Calculated properties

Crystal & Symmetry & Theory & Mean atomic volume [Å^3/atom] \\
\hline
LuNa$_3$Br$_6$ & No. 163 & DFT (PBE) & 32 \\